Simulation summary

At the vdW-DF2 level, Mn on the Ru site (MnRu) in NaCa₃RuO₆ [R-3c] (1 of 4 replaced) (remark: not the ground state; doubtful: it includes the strain energy of another functional's geometry) shows a substitutional energy of -1.69 eV.

According to DFT (LDA), Ba on the Ca site (BaCa) (4-fold site) in Ca₄PdN₂ [Cmcm] (1 of 16 replaced) (remark: doubtful: it includes the strain energy of another functional's geometry) has a substitutional energy of 0.81 eV.